{"compound": "trigonal SnHfS4", "space_group": "P3m1, #156", "system": "(0001) biaxial strain, ε = -2%", "method": "PBE+D3(BJ)", "perpendicular strain ε_⊥ along the (0001) normal [%]": 1.048}
{"compound": "rhombohedral GeBiSbTe4", "space_group": "R3m, #160", "system": "(0001) biaxial strain, ε = +1%", "method": "rev-vdW-DF2", "perpendicular strain ε_⊥ along the (0001) normal [%]": -1.113}
{"compound": "rhombohedral WZr4C5", "space_group": "R-3m, #166", "system": "(0001) biaxial strain, ε = +2%", "method": "r2SCAN", "perpendicular strain ε_⊥ along the (0001) normal [%]": -1.148}
{"compound": "rhombohedral BiVLi2O6", "space_group": "R3, #146", "system": "(0001) biaxial strain, ε = +2%", "method": "PBEsol", "perpendicular strain ε_⊥ along the (0001) normal [%]": -0.588}
{"compound": "trigonal Ga3P2As", "space_group": "P3m1, #156", "system": "(0001) biaxial strain, ε = -0.8%", "method": "PBEsol", "perpendicular strain ε_⊥ along the (0001) normal [%]": 0.360}
{"compound": "In5Ga2PAs6", "space_group": "R3m", "system": "-0.75% biaxial strain in the (0001) plane", "method": "PBEsol", "perpendicular strain ε_⊥ along the (0001) normal [%]": 0.448}
{"compound": "trigonal Mg2BaP2", "space_group": "P-3m1, #164", "system": "(0001) biaxial strain, ε = +2.25%", "method": "PBEsol", "perpendicular strain ε_⊥ along the (0001) normal [%]": -1.315}
{"compound": "hexagonal RhRu9", "space_group": "P-6m2, #187", "system": "(0001) biaxial strain, ε = -1.2%", "method": "r2SCAN", "perpendicular strain ε_⊥ along the (0001) normal [%]": 0.682}